Simulation summary

crystal, space group, case, theory, remark, result
sulvanite-type copper niobium sulfide, -, Ti substituting for Nb (Ti_Nb), r2SCAN with HSE06 band edges, -, acceptor level (1−/0) above E_v 0.30 eV; acceptor level (1−/0) below E_c 2.33 eV
aluminum tantalate, "I4_1md, #109", Ti substituting for Ta (Ti_Ta), HSE06 hybrid DFT, further charges may be stable, double acceptor level (2−/1−) above E_v 4.01 eV; double acceptor level (2−/1−) below E_c 0.26 eV